ferroelectric orthorhombic zirconium dioxide; PBE (remark: doubtful: it includes the strain energy of another functional's geometry); ΔEf: -3.4 eV/atom; vs experiment: ZrO2 (phase not stated): formation enthalpy -1080 kJ/mol (298 K)
WMo2S6, 2D sheet; PBEsol; ΔEf: -1.0 eV/atom
VSnSe4 [P-3m1]; PBE+D3(BJ); ΔEf: -0.4 eV/atom
BPS4 [I222]; PBEsol+D3 (remark: doubtful: it includes the strain energy of another functional's geometry); ΔEf: -0.4 eV/atom
Ag2Co3F8 [R-3m]; rev-vdW-DF2; ΔEf: -1.5 eV/atom
PbZnSeTe [R3m]; PBEsol; ΔEf: -0.3 eV/atom
Hf2CAl [Imm2]; LAK (remark: doubtful: it includes the strain energy of another functional's geometry); ΔEf: -0.2 eV/atom
Hf2ZrTiSi4 [Pm]; r²SCAN (remark: doubtful: it includes the strain energy of another functional's geometry); ΔEf: -0.9 eV/atom
Zr2CrB2 [P4/mbm], spins ferromagnetic; SCAN (remark: doubtful: it includes the strain energy of another functional's geometry); ΔEf: -0.6 eV/atom
CrTe2 [Pa-3]; rev-vdW-DF2; ΔEf: -0.1 eV/atom
Ta2Ru3Co3 [Pmmm]; PET-OMat-S (machine-learned potential); ΔEf: -0.2 eV/atom
MnMoS3 [P21/m]; PBEsol (remark: not the ground state); ΔEf: -0.8 eV/atom
Sr2ZrNbO6 [P4/mmm], started as P4/mmm; MACE-MPA-0 (machine-learned potential); ΔEf: -3.1 eV/atom
ordered Hf0.75Ti0.25S1.25Se0.75 [P3m1]; r²SCAN+SOC (remark: doubtful: it includes the strain energy of another functional's geometry); ΔEf: -1.6 eV/atom
InAlNAs [R3m]; MACE-MPA-0 (machine-learned potential); ΔEf: -0.3 eV/atom
SbAlAs2 [P3m1]; PBEsol; ΔEf: 0.0 eV/atom
B3P2As [Imm2]; SCAN (remark: doubtful: it includes the strain energy of another functional's geometry); ΔEf: -0.4 eV/atom
DyFeSn [Pnma]; PBE; ΔEf: -0.3 eV/atom
SrMn12Fe [Fm-3c]; PBE; ΔEf: 0.2 eV/atom
ordered Mg0.375Zn0.625Te [Pmm2], Pmm2 order with 25% unlike pairs; PBEsol; ΔEf: -0.5 eV/atom
Tl2NiPbTe4 [I-42m]; revPBE (remark: doubtful: it includes the strain energy of another functional's geometry); ΔEf: -0.1 eV/atom
ordered NbAs0.125P0.875 [C2]; PBE; ΔEf: -1.0 eV/atom
HfSnO4 [Pnc2]; WC (remark: doubtful: it includes the strain energy of another functional's geometry); ΔEf: -2.6 eV/atom
InGaO3 [C2/m]; LDA; ΔEf: -1.9 eV/atom
SrCdF4 [P4/mmm]; PBEsol; ΔEf: -3.0 eV/atom
GaAl2P2As [Imm2]; r²SCAN; ΔEf: -0.6 eV/atom
Ca2OI2 [Cmmm]; MACE-MPA-0+D3(BJ) (machine-learned potential); ΔEf: -2.2 eV/atom
MgHg5Se3Te3 [P3m1]; PBE+D3(BJ); ΔEf: -0.3 eV/atom
zirconium germanate [P-421m]; r²SCAN; ΔEf: -2.7 eV/atom
ordered Ga0.25In0.75N [P-43m]; r²SCAN; ΔEf: -0.2 eV/atom
CdMnSSe [R3m]; r²SCAN (remark: doubtful: it includes the strain energy of another functional's geometry); ΔEf: -0.8 eV/atom
Li2CdSnGe2 [R3m]; MACE-MPA-0 (machine-learned potential); ΔEf: -0.2 eV/atom